MoSmBa$_{2}$O$_{6}$ in P-1 by r2SCAN+U → barium phonon band centre 92 1/cm, samarium phonon band centre 151 1/cm, molybdenum phonon band centre 252 1/cm, oxygen phonon band centre 352 1/cm
Tl$_{2}$TeI$_{2}$Cl$_{4}$ in I4/m by r2SCAN+rVV10 → thallium phonon band centre 33 1/cm, tellurium phonon band centre 132 1/cm, iodine phonon band centre 71 1/cm, chlorine phonon band centre 136 1/cm
tetragonal MgNi₂Sb₂Ti in I4̄2d, no. 122 by DFT-r2SCAN → magnesium phonon band centre 249 1/cm, titanium phonon band centre 228 1/cm, nickel phonon band centre 200 1/cm, antimony phonon band centre 148 1/cm
Cu2Sb-type MnAlGe in P4/nmm by DFT-r2SCAN → manganese phonon band centre 213 1/cm, aluminum phonon band centre 261 1/cm, germanium phonon band centre 175 1/cm
Lu$_{6}$Ge$_{4}$O$_{17}$ in P2/c by DFT-r2SCAN → lutetium phonon band centre 135 1/cm, germanium phonon band centre 309 1/cm, oxygen phonon band centre 458 1/cm
YSeO$_{4}$F in C2/m by DFT-r2SCAN → yttrium phonon band centre 188 1/cm, selenium phonon band centre 351 1/cm, oxygen phonon band centre 448 1/cm, fluorine phonon band centre 283 1/cm
SnRuFeTi in F-43m by DFT-r2SCAN → titanium phonon band centre 232 1/cm, iron phonon band centre 213 1/cm, ruthenium phonon band centre 188 1/cm, tin phonon band centre 171 1/cm
SnAu$_{2}$BaS$_{4}$ in C222$_{1}$ by r2SCAN+rVV10 → barium phonon band centre 73 1/cm, gold phonon band centre 77 1/cm, tin phonon band centre 141 1/cm, sulfur phonon band centre 248 1/cm
Ca3Si2P4 in P21/c by DFT-r2SCAN → calcium phonon band centre 172 1/cm, silicon phonon band centre 341 1/cm, phosphorus phonon band centre 259 1/cm
Ca7CuPt2O12 in C2 by DFT-r2SCAN → calcium phonon band centre 216 1/cm, copper phonon band centre 204 1/cm, platinum phonon band centre 200 1/cm, oxygen phonon band centre 402 1/cm
Fe$_{3}$Ge in Pm-3m by DFT-r2SCAN → iron phonon band centre 206 1/cm, germanium phonon band centre 182 1/cm
BaSrSi in Pnma by DFT-r2SCAN → phonon band center 114 1/cm, first-moment Debye temperature 219 K, largest phonon DOS gap 30 1/cm, phonon zero-point energy E$_{ZP}$ 21.2 meV per atom, constant-volume specific heat capacity at 298 K 0.287 kJ/(kg K)
RhAg$_{2}$SrF$_{8}$ in P2/m by DFT-r2SCAN → phonon band center 234 1/cm, first-moment Debye temperature 448 K, largest phonon DOS gap 87 1/cm, phonon zero-point energy E$_{ZP}$ 43.4 meV per atom, constant-volume specific heat capacity at 298 K 0.471 kJ/(kg K)
beta-Ga$_{2}$Se$_{3}$ by DFT-r2SCAN → gallium phonon band centre 174 1/cm, selenium phonon band centre 149 1/cm
RhZnAgF$_{6}$ in P-31c by DFT-r2SCAN → silver phonon band centre 87 1/cm, zinc phonon band centre 182 1/cm, rhodium phonon band centre 251 1/cm, fluorine phonon band centre 306 1/cm
AgRhTeO6 in P-31c by DFT-r2SCAN → silver phonon band centre 116 1/cm, rhodium phonon band centre 249 1/cm, tellurium phonon band centre 216 1/cm, oxygen phonon band centre 433 1/cm
V$_{2}$LuO$_{6}$ in P-1 by r2SCAN+U → lutetium phonon band centre 123 1/cm, vanadium phonon band centre 355 1/cm, oxygen phonon band centre 446 1/cm
Ni$_{2}$SbTe$_{2}$ in P6$_{3}$/mmc by r2SCAN+rVV10 → nickel phonon band centre 186 1/cm, antimony phonon band centre 129 1/cm, tellurium phonon band centre 113 1/cm
rhombohedral perovskite CsGeBr$_{3}$ by r2SCAN+rVV10 → cesium phonon band centre 39 1/cm, germanium phonon band centre 134 1/cm, bromine phonon band centre 80 1/cm
WSnCaO$_{6}$ in P-31c by DFT-r2SCAN → calcium phonon band centre 190 1/cm, tin phonon band centre 202 1/cm, tungsten phonon band centre 175 1/cm, oxygen phonon band centre 454 1/cm
FeBiLaCaO$_{6}$ in Pc by r2SCAN+U → phonon band center 268 1/cm, first-moment Debye temperature 515 K, largest phonon DOS gap 40 1/cm, phonon zero-point energy E$_{ZP}$ 49.9 meV per atom, constant-volume specific heat capacity at 298 K 0.394 kJ/(kg K)
ZnC$_{6}$H$_{2}$O$_{4}$N$_{2}$·2H$_{2}$O in P-1 by r2SCAN+rVV10 → zinc phonon band centre 165 1/cm, carbon phonon band centre 921 1/cm, oxygen phonon band centre 470 1/cm, nitrogen phonon band centre 751 1/cm, hydrogen phonon band centre 1678 1/cm
Hg2Ge2As3P in C2 by r2SCAN+rVV10 → phonon band center 164 1/cm, first-moment Debye temperature 315 K, largest phonon DOS gap 39 1/cm, phonon zero-point energy E$_{ZP}$ 30.5 meV per atom, constant-volume specific heat capacity at 298 K 0.232 kJ/(kg K)
NiMgYbH$_{4}$ in P2$_{1}$3 by DFT-r2SCAN → ytterbium phonon band centre 67 1/cm, magnesium phonon band centre 260 1/cm, nickel phonon band centre 188 1/cm, hydrogen phonon band centre 995 1/cm
BaCr(PO4)2 in C2/m by r2SCAN+U → phonon band center 473 1/cm, first-moment Debye temperature 908 K, largest phonon DOS gap 183 1/cm, phonon zero-point energy E$_{ZP}$ 88.0 meV per atom, constant-volume specific heat capacity at 298 K 0.523 kJ/(kg K)
PdCs$_{2}$Cl$_{4}$ in P4/mmm by r2SCAN+rVV10 → cesium phonon band centre 58 1/cm, palladium phonon band centre 149 1/cm, chlorine phonon band centre 169 1/cm
MoFe2B4 in Immm by DFT-r2SCAN → molybdenum phonon band centre 221 1/cm, iron phonon band centre 236 1/cm, boron phonon band centre 594 1/cm
CuGdO$_{3}$ in R-3c by DFT-r2SCAN → gadolinium phonon band centre 114 1/cm, copper phonon band centre 281 1/cm, oxygen phonon band centre 392 1/cm
NbFeSr$_{2}$O$_{6}$ in P2$_{1}$/c by r2SCAN+U → strontium phonon band centre 126 1/cm, iron phonon band centre 250 1/cm, niobium phonon band centre 258 1/cm, oxygen phonon band centre 392 1/cm
Fe(C$_{3}$H$_{6}$O)$_{2}$(SCN)$_{2}$ in P-1 by r2SCAN+rVV10 → nitrogen phonon band centre 569 1/cm, hydrogen phonon band centre 1596 1/cm, iron phonon band centre 171 1/cm, carbon phonon band centre 779 1/cm, oxygen phonon band centre 484 1/cm, sulfur phonon band centre 235 1/cm
In6Se7 in P21/m by r2SCAN+rVV10 → phonon band center 117 1/cm, first-moment Debye temperature 224 K, largest phonon DOS gap 0 1/cm, phonon zero-point energy E$_{ZP}$ 21.7 meV per atom, constant-volume specific heat capacity at 298 K 0.253 kJ/(kg K)
Ga$_{3}$SmK$_{3}$B$_{12}$S$_{12}$I in P6$_{3}$22 by DFT-r2SCAN → potassium phonon band centre 73 1/cm, samarium phonon band centre 93 1/cm, gallium phonon band centre 184 1/cm, boron phonon band centre 728 1/cm, sulfur phonon band centre 274 1/cm, iodine phonon band centre 46 1/cm